Simulation summary

r2SCAN predicts that a pair made of an O vacancy defect and interstitial H (Vac_O–Hᵢ) in rutile TiO₂ (space group P4₂/mnm) (q = +1) (remark: such values missed their lab check, which had only other elements; the H fills the vacancy) has a Ti 2p core-electron binding energy shift ΔCEBE referenced to defect-free bulk (initial-state model, mean of 3 atoms at a distance of 2.1 Å from the defect centre) of -0.17 eV.